Simulation summary

According to r2SCAN with HSE06 band edges, a H interstitial in CaFe2O4-type SrY2O4 has a (1+/1-) CTL above the VBM of 3.50 eV and a (1+/1-) CTL below the CBM of 1.81 eV.